Calculated properties

Task: estimate the HSE06 result for TaNbVO6 (Cm) (spins parallel).
Answer: theoretical band gap 1.61 eV

Q: What does HSE06 give for Ba2TlNbO6 (R-3) (+0.8% uniaxial strain along [0001])?
A: The unit cell dimension a is 5.931 angstrom, the lattice constant c is 14.61 angstrom, the mass density is 7.476 g/cm3, the average nearest-neighbor distance ⟨d<sub>NN</sub>⟩ is 2.166 angstrom, the shortest center-to-vertex distance in the Nb coordination polyhedron is 1.980 angstrom and the longest Nb bond length in the first coordination shell is 1.980 angstrom.